According to DFT (PBEsol), scandium aluminate (#146) (under biaxial strain of -1.5% in the (0001) plane) (remark: doubtful) has a hole eff. mass (directional harmonic avg.) of 3.299 m_e.
According to DFT (PBEsol), Sr2HfTiO6 (I4/m) (+2.4% biaxial strain in the (001) plane) (remark: doubtful) has a hole eff. mass (directional harmonic avg.) of 1.649 m_e and a strain energy E_s of 13.28 meV per atom.
According to PW91, GeCSe₄ (#9) has a hole eff. mass (directional harmonic avg.) of 1.026 m_e.
According to DFT (PBEsol), MgCd₂Zn₂Te₅ (#44) has a hole eff. mass (directional harmonic avg.) of 0.207 m_e.
According to DFT (r2SCAN), CdSnO3 (R32) (at 5 GPa) has a hole eff. mass (directional harmonic avg.) of 1.556 m_e.
According to DFT (PBE), Sn2GeSiO8 (Cmm2) (-3.6% biaxial strain in the (010) plane) has a hole eff. mass (directional harmonic avg.) of 1.618 m_e.
At the DFT (PBEsol) level, Lu₂Ge₂O₅ (#164) (pressurized to 4 GPa) shows a hole eff. mass (directional harmonic avg.) of 1.438 m_e.
At the DFT (PBEsol) level, ordered MoS₁.₅Se₀.₅ (#156) (under biaxial strain of +1.5% in the (0001) plane) shows a hole eff. mass (directional harmonic avg.) of 0.706 m_e.